Relaxed structures from a DFT study of an O vacancy near the interface of HfO2 on Ga-terminated GaAs(001)

They can include metastable forms and reference structures, such as a clean host or a free molecule. Learned potentials proposed many of the starting structures, and made any amorphous part.

A periodic cell (As40Ga48H2Hf38O86, charge +1, net moment 1 μB), relaxed in r2SCAN:
214
Lattice="11.3358 0 0 0 11.3358 0 0.2078 -0.655 27.7449" pbc="T T T"
Ga 3.327 10.896 0.001
Ga 5.537 8.37 0.222
Ga 8.304 0.413 0.354
Ga 5.9 2.711 0.435
Ga 2.489 5.656 0.415
Ga 11.11 3.197 0.541
Ga 0.335 8.274 0.462
Ga 8.671 5.648 0.763
As 4.282 1.305 1.565
As 7.168 9.834 1.569
As 4.195 6.961 1.716
As 1.641 9.916 1.652
As 9.933 1.479 1.816
As 7.13 4.214 1.913
As 1.399 4.218 1.962
As 10.109 7.133 1.964
Ga 0.124 -0.027 3.079
Ga 2.93 2.704 3.146
Ga 5.736 11.237 3.053
Ga 5.673 5.66 3.207
Ga 2.872 8.439 3.179
Ga 8.578 8.579 3.183
Ga 8.549 2.813 3.322
Ga 0.074 5.675 3.405
As 1.491 1.342 4.579
As 7.113 1.315 4.586
As 4.305 4.175 4.589
As 7.146 7.084 4.567
As 4.323 9.862 4.553
As 10.038 9.937 4.581
As 9.962 4.218 4.716
As 1.533 7.077 4.713
Ga 2.9 -0.086 6.009
Ga 8.58 -0.038 6.017
Ga 0.078 2.755 6.036
Ga 5.735 2.764 6.014
Ga 5.726 8.462 6.005
Ga 2.927 5.595 6.062
Ga 8.513 5.648 6.057
Ga 0.061 8.489 6.054
As 4.322 1.341 7.414
As 1.498 4.163 7.434
As 9.967 7.048 7.437
As 7.154 9.864 7.412
As 9.994 1.354 7.465
As 7.133 4.185 7.475
As 4.344 7.026 7.462
As 1.486 9.866 7.489
Ga 5.739 -0.066 8.839
Ga 2.935 2.76 8.838
Ga 11.386 5.579 8.807
Ga 8.535 8.442 8.844
Ga 11.386 -0.068 8.914
Ga 8.577 2.759 8.894
Ga 5.729 5.608 8.912
Ga 2.903 8.416 8.897
As 7.149 1.313 10.296
As 1.544 1.358 10.262
As 4.312 4.157 10.306
As 10.004 4.199 10.289
As 1.474 6.92 10.25
As 7.151 7.05 10.309
As 9.905 9.839 10.286
As 4.353 9.855 10.285
Ga 0.169 2.799 11.649
Ga 11.322 8.325 11.568
Ga 2.949 -0.052 11.697
Ga 5.745 2.733 11.705
Ga 8.575 5.625 11.694
Ga 8.452 -0.159 11.794
Ga 2.863 5.521 11.751
Ga 5.745 8.467 11.759
As 10.064 1.344 12.927
As 1.482 9.709 12.85
As 7.159 4.216 13.114
As 4.311 7 13.07
As 4.365 1.355 13.196
As 9.938 7.012 13.156
As 1.498 4.091 13.268
As 7.028 9.802 13.371
Ga 11.155 10.876 14.078
Ga 8.554 2.618 14.267
Ga 2.736 8.293 14.381
Ga 5.549 5.46 14.47
Ga 0.228 5.802 14.474
Ga 3.234 2.943 14.671
Ga 8.68 8.488 14.685
Ga 5.95 0.289 14.763
O 7.503 1.29 14.955
O 1.592 6.961 15.041
O 9.805 9.937 14.961
O 4.27 4.354 15.319
H 3.257 9.252 15.497
O 0.593 -0.198 15.749
O 9.022 2.929 16.068
O 3.123 1.946 16.191
O 5.935 6.036 16.192
O 11.082 5.39 16.259
O 8.211 7.766 16.37
O 10.864 8.055 16.49
O 5.817 0.72 16.602
O 5.461 9.039 16.799
Hf 7.819 1.41 17.044
Hf 10.473 10.133 16.956
Hf 1.672 0.846 17.05
O 0.751 2.695 17.123
Hf 1.352 6.932 17.093
O 3.425 7.183 17.112
O 8.753 -0.243 17.222
Hf 10.395 3.77 17.277
Hf 4.223 5.209 17.254
O 3.365 -0.276 17.386
Hf 6.428 7.533 17.463
O 2.185 5.075 17.576
O 1.638 8.919 17.742
Hf 3.727 9.146 17.809
Hf 9.707 7.274 17.905
Hf 4.55 1.39 18.075
O 11.364 0.233 18.201
O 4.072 3.442 18.283
O 9.249 5.253 18.316
O 9.159 2.271 18.611
O 6.559 1.963 18.656
O 5.322 6.083 18.71
O 10.276 9.094 18.745
Hf 1.945 3.522 18.824
O 0.198 6.869 18.859
O 7.892 7.767 18.923
O 2.422 1.518 19.002
O 11.263 3.812 19.188
O 5.002 8.527 19.352
Hf 0.873 8.905 19.639
O 4.724 0.276 19.729
Hf 10.586 1.031 19.897
O 2.569 7.258 20.021
O 2.708 9.995 20.056
Hf 9.642 4.636 20.199
Hf 7.653 2.084 20.321
O 8.777 0.383 20.47
Hf 4.527 6.719 20.541
O 2.28 4.525 20.561
O 0.161 10.635 20.622
O 7.729 4.069 20.856
Hf 7.935 7.985 20.866
Hf 4.825 9.961 20.858
Hf 2.43 0.462 21.047
O 0.812 1.78 21.093
O 9.74 2.671 21.111
O 9.29 6.493 21.087
O 5.056 4.712 21.294
O 6.448 6.772 21.369
O 6.742 9.636 21.38
Hf 1.465 6.322 21.465
O 0.474 8.112 21.489
O 11.165 4.999 21.551
O 3.628 2.121 21.703
O 9.233 9.356 21.651
O 6.717 1.122 21.869
O 4.367 8.297 21.97
Hf 3.407 4.016 22.199
Hf 8.034 -0.445 22.269
O 4.082 -0.212 22.381
Hf 6.695 4.904 22.444
O 3.251 6.154 22.411
Hf 11.262 3.014 22.506
Hf 11.103 9.77 22.555
O 1.578 10.786 22.692
Hf 10.069 6.238 23.076
O 1.659 3.77 23.205
O 8.024 6.167 23.328
Hf 4.853 1.483 23.365
O 0.736 6.356 23.485
O 6.436 3.045 23.591
O 9.941 4.169 23.577
O 10.185 8.223 23.687
Hf 4.263 7.583 23.857
O 0.326 1.889 24.136
O 5.602 5.655 24.064
O 3.962 3.47 24.178
O 8.074 10.283 24.202
O 6.237 7.995 24.41
O 2.339 8.34 24.376
Hf 2.71 10.437 24.41
O 3.114 1.169 24.518
O 4.543 9.662 24.459
O 11.141 10.404 24.58
O 6.069 0.623 24.756
Hf 1.994 2.948 25.1
O 3.375 6.186 25.246
O 9.646 6.247 25.283
Hf 7.463 6.494 25.29
Hf 1.421 6.686 25.345
Hf 6.385 9.782 25.293
O 9.251 2.107 25.402
Hf 7.221 2.328 25.377
O 7.815 4.349 25.547
Hf 9.836 8.948 25.513
Hf 10.744 0.785 25.57
Hf 9.94 4.264 25.6
O 0.673 4.583 25.556
Hf 4.779 4.716 25.702
O 7.97 8.391 26.128
O 11.398 8.039 26.419
O 2.443 10.551 26.354
O 5.739 3.04 26.596
O 0.702 1.878 26.665
O 3.122 3.925 26.662
O 5.886 6.282 26.666
O 9.674 10.691 26.68
O 5.148 9.307 27.095
O 7.344 0.971 27.231
O 1.714 6.384 27.448
H 8.232 5.961 27.452
O 10.072 3.8 27.618

A periodic cell (As40Ga48H2Hf38O86, charge +2), relaxed in r2SCAN:
214
Lattice="11.3358 0 0 0 11.3358 0 0.2078 -0.655 27.7449" pbc="T T T"
Ga 5.516 8.386 0.242
Ga 8.304 0.434 0.367
Ga 5.889 2.723 0.441
Ga 2.453 5.704 0.414
Ga 0.294 8.324 0.425
Ga 11.12 3.223 0.558
Ga 8.662 5.662 0.761
As 4.26 1.316 1.548
As 1.614 9.936 1.641
As 7.157 9.854 1.566
As 4.173 6.979 1.718
As 9.931 1.504 1.82
As 7.118 4.232 1.909
As 10.096 7.161 1.945
As 1.398 4.253 1.97
Ga 5.718 11.255 3.047
Ga 0.113 -0.009 3.084
Ga 2.926 2.721 3.144
Ga 5.66 5.673 3.208
Ga 2.853 8.463 3.176
Ga 8.566 8.593 3.18
Ga 8.539 2.835 3.325
Ga 0.057 5.706 3.403
As 4.312 9.877 4.549
As 7.103 1.327 4.58
As 1.486 1.358 4.577
As 4.299 4.186 4.59
As 7.137 7.096 4.563
As 10.029 9.948 4.578
As 9.956 4.238 4.714
As 1.523 7.095 4.712
Ga 2.893 -0.073 6.008
Ga 8.571 -0.029 6.013
Ga 0.072 2.769 6.033
Ga 5.73 2.772 6.014
Ga 5.717 8.471 6.001
Ga 2.918 5.606 6.059
Ga 8.505 5.661 6.058
Ga 0.052 8.502 6.056
As 4.319 1.346 7.416
As 1.495 4.17 7.434
As 9.964 7.055 7.439
As 7.15 9.867 7.41
As 9.99 1.36 7.46
As 7.13 4.19 7.474
As 4.341 7.03 7.458
As 1.484 9.873 7.489
Ga 5.737 -0.066 8.837
Ga 2.932 2.763 8.839
Ga 11.384 5.582 8.806
Ga 8.532 8.447 8.844
Ga 11.384 -0.061 8.909
Ga 8.574 2.761 8.89
Ga 5.724 5.609 8.91
Ga 2.902 8.418 8.892
As 7.151 1.308 10.294
As 1.543 1.357 10.266
As 4.317 4.151 10.311
As 10.006 4.195 10.287
As 1.481 6.918 10.25
As 7.151 7.046 10.309
As 9.907 9.842 10.286
As 4.354 9.852 10.285
Ga 11.329 8.325 11.557
Ga 2.955 -0.053 11.695
Ga 5.75 2.72 11.706
Ga 0.165 2.794 11.652
Ga 2.867 5.512 11.75
Ga 8.576 5.614 11.685
Ga 8.455 -0.16 11.793
Ga 5.75 8.464 11.754
As 10.062 1.342 12.943
As 1.484 9.711 12.853
As 7.179 4.189 13.116
As 4.33 6.984 13.071
As 9.946 7.004 13.14
As 4.375 1.337 13.209
As 1.506 4.073 13.273
As 7.033 9.797 13.373
Ga 11.159 10.875 14.084
Ga 8.555 2.596 14.305
Ga 2.735 8.268 14.346
Ga 5.565 5.423 14.453
Ga 0.231 5.789 14.45
Ga 3.238 2.914 14.679
Ga 8.695 8.479 14.656
Ga 5.957 0.269 14.784
O 7.505 1.271 15.003
O 1.589 6.951 15.024
O 9.809 9.931 14.974
O 4.281 4.328 15.315
H 3.249 9.244 15.482
O 0.592 -0.203 15.766
O 9.021 2.895 16.125
O 3.137 1.934 16.222
O 5.987 5.961 16.184
O 11.089 5.387 16.258
O 8.265 7.713 16.346
O 10.903 8.053 16.495
O 5.819 0.682 16.645
O 5.549 8.967 16.67
O 3.455 7.13 17.022
Hf 10.478 10.113 16.957
Hf 1.679 0.831 17.065
Hf 7.814 1.366 17.086
O 0.75 2.671 17.128
Hf 1.378 6.908 17.072
Hf 4.25 5.176 17.236
O 8.753 -0.286 17.271
Hf 10.416 3.774 17.265
O 3.375 -0.294 17.426
Hf 6.494 7.476 17.408
O 2.204 5.054 17.569
Hf 3.796 9.101 17.61
O 1.699 8.881 17.74
Hf 9.742 7.245 17.891
Hf 4.55 1.384 18.107
O 11.398 0.176 18.239
O 4.09 3.43 18.302
O 9.258 5.227 18.318
O 6.564 1.897 18.721
O 9.147 2.176 18.686
O 5.342 6.092 18.686
O 10.287 9.059 18.749
Hf 1.956 3.523 18.83
O 0.229 6.848 18.85
O 7.915 7.741 18.909
O 2.402 1.524 19.023
O 11.263 3.786 19.187
O 4.937 8.567 19.265
Hf 0.899 8.899 19.606
O 4.613 0.334 19.816
Hf 10.606 1.032 19.907
O 2.591 7.226 20.015
Hf 9.657 4.634 20.207
O 2.636 10.007 20.169
Hf 7.677 2.091 20.374
Hf 4.548 6.708 20.511
O 2.293 4.492 20.581
O 8.861 0.434 20.748
O 11.38 10.591 20.663
Hf 7.968 7.976 20.85
Hf 4.717 9.93 20.808
O 7.738 4.071 20.86
Hf 2.477 0.519 21.064
O 0.799 1.745 21.123
O 9.77 2.703 21.14
O 9.316 6.502 21.09
O 5.077 4.734 21.285
O 6.481 6.786 21.333
O 6.685 9.615 21.287
O 11.179 5.003 21.548
Hf 1.495 6.29 21.456
O 0.505 8.078 21.46
O 3.655 2.147 21.726
O 9.197 9.405 21.75
O 6.635 1.113 21.859
O 4.389 8.277 21.95
Hf 3.45 4.041 22.24
Hf 7.847 -0.507 22.275
O 4.074 -0.22 22.415
O 3.268 6.154 22.412
Hf 11.3 3.055 22.515
Hf 6.708 4.915 22.458
Hf 11.165 9.665 22.507
O 1.556 10.785 22.705
Hf 10.081 6.219 23.09
O 1.691 3.786 23.218
O 8.028 6.185 23.331
Hf 4.873 1.501 23.368
O 0.755 6.344 23.468
O 6.461 3.048 23.572
O 9.945 4.164 23.579
O 10.238 8.189 23.691
Hf 4.269 7.581 23.854
O 0.305 1.908 24.136
O 5.596 5.651 24.06
O 3.987 3.481 24.201
O 8.032 10.267 24.201
O 2.323 8.372 24.324
O 6.235 7.981 24.434
O 4.566 9.646 24.446
Hf 2.762 10.471 24.359
O 10.855 10.543 24.396
O 3.115 1.193 24.512
O 6.075 0.625 24.755
Hf 1.999 2.967 25.125
O 3.369 6.227 25.246
O 9.657 6.233 25.282
Hf 7.474 6.488 25.311
Hf 1.408 6.737 25.328
Hf 6.361 9.768 25.335
O 9.253 2.103 25.405
Hf 7.217 2.342 25.394
O 7.819 4.348 25.543
O 0.675 4.6 25.548
Hf 9.789 9.013 25.47
Hf 10.743 0.822 25.608
Hf 9.958 4.267 25.612
Hf 4.77 4.745 25.729
O 7.973 8.399 26.129
O 2.419 10.552 26.298
O 11.379 8.114 26.372
O 5.729 3.057 26.594
O 9.696 -0.627 26.696
O 0.732 1.92 26.672
O 3.111 3.962 26.667
O 5.887 6.292 26.674
O 5.116 9.314 27.096
O 7.345 0.991 27.227
H 8.234 5.966 27.428
O 1.677 6.423 27.422
O 10.068 3.807 27.621
Ga 3.483 10.26 27.728

A periodic cell (As40Ga48H2Hf38O86), relaxed in r2SCAN:
214
Lattice="11.3358 0 0 0 11.3358 0 0.2078 -0.655 27.7449" pbc="T T T"
Ga 3.356 10.879 0.099
Ga 5.533 8.35 0.218
Ga 8.306 0.384 0.299
Ga 5.91 2.692 0.426
Ga 2.507 5.605 0.428
Ga 11.075 3.127 0.454
Ga 0.365 8.225 0.512
Ga 8.67 5.627 0.778
As 4.314 1.296 1.609
As 7.182 9.806 1.558
As 4.208 6.928 1.728
As 1.657 9.873 1.705
As 9.932 1.43 1.789
As 1.372 4.144 1.921
As 7.141 4.179 1.925
As 10.12 7.094 1.991
Ga 0.125 -0.054 3.082
Ga 2.922 2.687 3.148
Ga 5.767 11.207 3.063
Ga 5.685 5.63 3.212
Ga 2.892 8.391 3.208
Ga 8.585 8.554 3.183
Ga 8.566 2.766 3.309
Ga 0.092 5.614 3.395
As 1.495 1.315 4.585
As 7.132 1.287 4.597
As 4.307 4.152 4.594
As 7.156 7.058 4.573
As 4.342 9.835 4.562
As 10.044 9.912 4.589
As 9.971 4.177 4.714
As 1.539 7.026 4.719
Ga 2.913 -0.11 6.008
Ga 8.596 -0.062 6.029
Ga 0.09 2.73 6.042
Ga 5.746 2.741 6.011
Ga 5.742 8.439 6.013
Ga 0.073 8.458 6.05
Ga 2.941 5.569 6.075
Ga 8.529 5.62 6.052
As 4.334 1.32 7.414
As 1.507 4.141 7.443
As 9.978 7.024 7.437
As 7.166 9.844 7.421
As 10.007 1.334 7.475
As 7.144 4.165 7.473
As 4.356 7.008 7.468
As 1.498 9.841 7.486
Ga 5.753 -0.08 8.845
Ga 2.952 2.743 8.838
Ga 11.399 5.565 8.813
Ga 8.551 8.424 8.847
Ga 0.068 -0.088 8.916
Ga 8.59 2.746 8.898
Ga 5.747 5.594 8.913
Ga 2.916 8.402 8.901
As 1.562 1.343 10.26
As 7.162 1.303 10.299
As 4.325 4.148 10.301
As 10.014 4.19 10.293
As 1.484 6.913 10.254
As 7.165 7.038 10.311
As 4.364 9.844 10.289
As 9.92 9.824 10.286
Ga 0.191 2.793 11.643
Ga 11.334 8.319 11.581
Ga 2.963 -0.06 11.705
Ga 5.759 2.733 11.704
Ga 2.882 5.517 11.748
Ga 8.591 5.623 11.704
Ga 8.472 -0.168 11.796
Ga 5.761 8.459 11.763
As 10.088 1.339 12.915
As 1.495 9.704 12.858
As 7.164 4.223 13.115
As 4.323 6.996 13.069
As 4.379 1.36 13.188
As 9.949 7.011 13.17
As 1.513 4.096 13.26
As 7.052 9.792 13.368
Ga 11.17 10.876 14.089
Ga 8.584 2.632 14.244
Ga 2.757 8.293 14.394
Ga 5.562 5.475 14.491
Ga 0.252 5.808 14.483
Ga 5.986 0.3 14.732
Ga 3.248 2.957 14.664
Ga 8.696 8.487 14.719
O 7.55 1.283 14.916
O 9.821 9.938 14.963
O 1.606 6.973 15.053
O 4.28 4.366 15.319
H 3.301 9.266 15.475
O 0.596 -0.179 15.755
O 9.044 2.957 16.034
O 3.119 1.959 16.17
O 5.932 6.063 16.205
O 11.114 5.389 16.251
O 8.202 7.786 16.394
O 5.842 0.757 16.549
O 10.857 8.065 16.506
O 5.458 9.063 16.823
Hf 7.849 1.442 17.017
Hf 10.488 10.153 16.973
Hf 1.682 0.859 17.066
O 0.767 2.708 17.149
Hf 1.356 6.945 17.116
O 3.428 7.211 17.138
O 8.77 -0.223 17.202
O 3.374 -0.263 17.323
Hf 10.407 3.782 17.287
Hf 4.221 5.222 17.269
Hf 6.406 7.556 17.506
O 2.19 5.092 17.605
O 1.638 8.941 17.745
Hf 9.7 7.309 17.934
Hf 3.728 9.188 17.85
Hf 4.581 1.396 18.026
O 11.373 0.251 18.213
O 4.072 3.453 18.278
O 9.24 5.288 18.298
O 6.582 2.055 18.59
O 9.194 2.297 18.558
O 5.318 6.076 18.724
Hf 1.954 3.519 18.847
O 10.298 9.129 18.768
O 0.192 6.887 18.867
O 7.891 7.818 18.941
O 2.478 1.51 18.991
O 11.274 3.893 19.176
O 5.02 8.497 19.354
O 4.941 0.156 19.526
Hf 0.897 8.918 19.66
Hf 10.558 1.022 19.918
O 2.545 7.304 20.034
O 2.757 10.034 20.01
Hf 9.635 4.675 20.186
Hf 7.641 2.11 20.29
O 8.727 0.39 20.38
O 2.278 4.571 20.555
Hf 4.511 6.741 20.554
O 0.259 10.675 20.635
O 7.714 4.104 20.845
Hf 4.887 9.993 20.827
Hf 7.931 8.04 20.889
O 0.809 1.844 21.044
O 9.712 2.706 21.043
Hf 2.354 0.432 21.085
O 9.283 6.527 21.087
O 5.024 4.736 21.304
O 6.441 6.791 21.358
O 6.772 9.674 21.402
Hf 1.435 6.344 21.471
O 0.453 8.134 21.498
O 11.143 5.013 21.558
O 9.259 9.4 21.64
O 3.559 2.145 21.688
O 6.754 1.177 21.866
O 4.368 8.325 21.968
Hf 3.37 4.031 22.205
Hf 8.104 -0.367 22.292
O 4.123 -0.145 22.253
Hf 6.674 4.935 22.422
O 3.22 6.187 22.42
Hf 11.204 2.99 22.491
Hf 11.092 9.825 22.599
O 1.604 10.789 22.733
Hf 10.05 6.262 23.072
O 1.612 3.796 23.193
O 7.999 6.21 23.318
Hf 4.786 1.467 23.358
O 0.705 6.383 23.502
O 6.38 3.075 23.593
O 9.917 4.193 23.578
O 10.136 8.261 23.695
Hf 4.206 7.622 23.849
O 0.381 1.901 24.102
O 5.579 5.677 24.053
O 3.917 3.456 24.177
O 7.956 10.311 24.187
O 6.156 8.032 24.436
O 3.077 1.135 24.518
O 2.309 8.322 24.451
O 4.44 9.732 24.47
Hf 2.555 10.412 24.574
O 11.337 10.293 24.669
O 6.003 0.663 24.774
Hf 1.952 2.94 25.076
O 3.355 6.16 25.238
Hf 7.173 2.35 25.338
O 9.614 6.286 25.291
Hf 7.415 6.527 25.267
Hf 6.314 9.831 25.281
Hf 10.627 0.749 25.351
O 9.189 2.166 25.387
Hf 1.406 6.627 25.375
O 7.771 4.392 25.533
Hf 9.883 4.277 25.599
O 0.639 4.585 25.569
Hf 9.857 8.864 25.559
Hf 4.764 4.707 25.679
O 7.952 8.389 26.122
O 11.4 7.976 26.481
O 2.428 10.577 26.509
O 0.575 1.836 26.561
O 5.733 3.048 26.614
O 9.635 10.675 26.594
O 3.114 3.906 26.659
O 5.862 6.279 26.666
O 5.129 9.297 27.124
O 7.318 0.931 27.218
H 8.213 5.946 27.492
O 1.741 6.35 27.485
O 10.051 3.788 27.612

A periodic cell (As40Ga48H2Hf38O86, charge +1, net moment 1 μB), relaxed in r2SCAN:
214
Lattice="11.3358 0 0 0 11.3358 0 0.2078 -0.655 27.7449" pbc="T T T"
Ga 5.55 8.395 0.221
Ga 8.3 0.435 0.372
Ga 2.461 5.708 0.43
Ga 0.303 8.333 0.446
Ga 5.858 2.703 0.453
Ga 11.12 3.224 0.584
Ga 8.656 5.664 0.767
As 4.199 1.298 1.532
As 7.159 9.862 1.589
As 4.172 7.015 1.709
As 1.547 9.994 1.675
As 9.904 1.519 1.838
As 7.087 4.246 1.903
As 1.397 4.262 1.989
As 10.078 7.17 1.953
Ga 5.679 -0.057 3.03
Ga 0.023 -0.041 3.126
Ga 2.943 2.727 3.15
Ga 5.628 5.682 3.21
Ga 2.814 8.5 3.153
Ga 8.558 8.606 3.207
Ga 8.505 2.855 3.324
Ga 0.04 5.715 3.407
As 4.289 9.888 4.547
As 7.073 1.34 4.585
As 1.454 1.363 4.563
As 4.276 4.211 4.623
As 7.113 7.1 4.568
As 9.937 4.244 4.72
As 1.506 7.115 4.713
As 9.967 9.952 4.66
Ga 2.862 -0.057 5.998
Ga 0.06 2.768 6.03
Ga 5.708 2.787 6.022
Ga 5.691 8.481 6
Ga 8.51 -0.018 6.05
Ga 2.894 5.631 6.071
Ga 8.485 5.668 6.061
Ga 11.368 8.506 6.074
As 4.295 1.353 7.421
As 1.472 4.18 7.441
As 7.102 9.875 7.44
As 9.966 1.371 7.469
As 7.114 4.197 7.487
As 4.318 7.047 7.476
As 9.944 7.056 7.455
As 1.469 9.883 7.5
Ga 2.911 2.773 8.837
Ga 11.361 5.583 8.817
Ga 8.509 8.454 8.848
Ga 5.695 -0.059 8.856
Ga 11.364 -0.053 8.91
Ga 8.56 2.772 8.9
Ga 5.707 5.62 8.913
Ga 2.884 8.435 8.908
As 7.131 1.314 10.302
As 1.527 1.364 10.271
As 4.3 4.158 10.316
As 9.99 4.199 10.308
As 1.462 6.922 10.259
As 7.135 7.052 10.321
As 9.89 9.846 10.293
As 4.329 9.86 10.317
Ga 11.311 8.329 11.566
Ga 2.932 -0.042 11.708
Ga 5.735 2.73 11.711
Ga 0.155 2.798 11.659
Ga 8.561 5.622 11.697
Ga 8.439 -0.155 11.796
Ga 2.853 5.52 11.754
Ga 5.735 8.469 11.766
As 10.05 1.345 12.946
As 1.468 9.713 12.862
As 7.164 4.199 13.127
As 4.315 6.99 13.081
As 4.367 1.344 13.216
As 9.931 7.007 13.158
As 1.499 4.076 13.281
As 7.025 9.796 13.384
Ga 11.142 10.876 14.086
Ga 8.548 2.605 14.305
Ga 2.725 8.277 14.359
Ga 5.56 5.442 14.466
Ga 0.224 5.789 14.457
Ga 3.237 2.924 14.683
Ga 8.679 8.477 14.678
Ga 5.954 0.271 14.782
O 7.506 1.271 15.001
O 1.586 6.949 15.034
O 9.803 9.925 14.984
O 4.284 4.333 15.325
H 3.24 9.236 15.503
O 0.59 -0.207 15.763
O 9.021 2.898 16.124
O 3.141 1.937 16.224
O 5.978 5.985 16.197
O 11.094 5.375 16.264
O 8.251 7.728 16.376
O 10.891 8.037 16.501
O 5.826 0.68 16.642
O 5.526 8.976 16.698
Hf 10.486 10.102 16.961
Hf 1.686 0.824 17.057
Hf 7.824 1.363 17.082
O 0.752 2.659 17.128
Hf 1.374 6.897 17.079
O 3.451 7.129 17.052
Hf 4.252 5.176 17.245
O 8.764 -0.288 17.274
Hf 10.42 3.762 17.273
O 3.381 -0.298 17.41
Hf 6.475 7.49 17.447
O 2.206 5.043 17.571
O 1.684 8.878 17.733
Hf 3.782 9.101 17.66
Hf 9.735 7.241 17.907
Hf 4.559 1.376 18.102
O 11.413 0.164 18.236
O 4.099 3.423 18.303
O 9.269 5.219 18.329
O 6.579 1.897 18.714
O 9.169 2.173 18.675
O 5.352 6.069 18.698
Hf 1.97 3.51 18.833
O 10.293 9.054 18.755
O 0.231 6.843 18.857
O 7.918 7.736 18.938
O 2.418 1.51 19.016
O 11.279 3.778 19.19
O 4.981 8.537 19.272
Hf 0.904 8.887 19.609
O 4.643 0.302 19.791
Hf 10.629 1.021 19.904
O 2.608 7.205 20.01
O 2.67 9.984 20.127
Hf 9.677 4.621 20.218
Hf 7.698 2.08 20.366
Hf 4.564 6.683 20.526
O 2.311 4.476 20.582
O 8.884 0.416 20.726
O 11.41 10.579 20.66
Hf 4.755 9.911 20.815
O 7.758 4.055 20.861
Hf 7.983 7.95 20.882
Hf 2.499 0.493 21.054
O 0.823 1.729 21.118
O 9.792 2.683 21.138
O 9.346 6.488 21.094
O 5.094 4.704 21.288
O 6.489 6.762 21.346
O 6.709 9.595 21.326
Hf 1.513 6.273 21.462
O 0.534 8.067 21.464
O 11.202 4.98 21.554
O 3.67 2.126 21.718
O 9.228 9.395 21.739
O 6.665 1.1 21.84
O 4.39 8.262 21.943
Hf 3.467 4.016 22.247
Hf 7.887 -0.509 22.276
O 4.103 -0.234 22.391
O 3.29 6.132 22.41
Hf 11.321 3.028 22.523
Hf 6.72 4.875 22.474
Hf 11.187 9.647 22.514
O 1.586 10.768 22.681
Hf 10.106 6.188 23.105
O 1.708 3.765 23.22
O 8.051 6.145 23.321
Hf 4.888 1.478 23.371
O 0.78 6.321 23.47
O 6.472 3.023 23.571
O 9.966 4.128 23.579
O 10.261 8.169 23.686
Hf 4.286 7.564 23.854
O 0.332 1.885 24.145
O 5.609 5.625 24.062
O 3.997 3.468 24.207
O 8.132 10.269 24.187
O 2.324 8.351 24.313
O 6.272 7.955 24.371
O 4.567 9.616 24.428
Hf 2.762 10.445 24.362
O 10.932 10.52 24.411
O 3.15 1.171 24.506
O 6.123 0.591 24.719
Hf 2.016 2.957 25.139
O 3.386 6.224 25.255
O 9.687 6.191 25.267
Hf 7.497 6.465 25.302
Hf 1.419 6.726 25.34
Hf 6.4 9.738 25.278
O 9.282 2.073 25.416
Hf 7.239 2.312 25.413
O 7.845 4.315 25.538
O 0.698 4.577 25.546
Hf 9.819 9.01 25.464
Hf 10.782 0.795 25.63
Hf 9.979 4.228 25.62
Hf 4.785 4.733 25.741
O 8.016 8.361 26.082
O 2.379 10.542 26.276
O 11.391 8.097 26.374
O 5.733 3.036 26.582
O 0.741 1.926 26.689
O 3.122 3.958 26.678
O 5.915 6.268 26.664
O 9.706 10.7 26.701
O 5.33 9.3 26.991
O 7.355 1.01 27.232
H 8.254 5.96 27.407
O 1.667 6.412 27.43
O 10.074 3.811 27.632
Ga 3.476 10.119 27.687
